Simulation summary

Compound & System & Method & Remark & Highest harmonic frequency of the guest (host atoms fixed) [cm^-1] & Guest harm. vib. freq. (2nd highest, glass fixed) [cm^-1] & 3rd highest harmonic frequency of the guest (host atoms fixed) [cm^-1] & 4th highest guest harmonic frequency in the frozen-host approximation [cm^-1] & 5th highest guest harmonic frequency in the frozen-host approximation [cm^-1] \\
\hline
densified amorphous SiO2 & one Cl2 molecule, at one cell's bottleneck, in a ring of 9 Si and 9 O atoms, centred 1.96 Å from the nearest atom of the undisturbed glass, closest contact Cl to O 2.59 Å, at the transition state & r²SCAN+rVV10 & the glass is a bond-switching model; for the intact gas, which may also react with the glass & 560 & 270 & 230 & 170 & 150 \\
porous methylated silica glass (SiCOH) containing two CH3 groups per three Si (modeled by Si$_{27}$C$_{18}$O$_{45}$H$_{54}$) & one triplet O2 molecule, guest stationary in the most stable position of one cell, its centre 2.89 Å from the nearest atom of the empty glass, nearest guest–host pair O–H at 2.77 Å & r²SCAN+rVV10 & the glass is a bond-switching model; the search can miss sites where the gas takes an electron or reacts & 1630 & 70 & 70 & 50 & 40 \\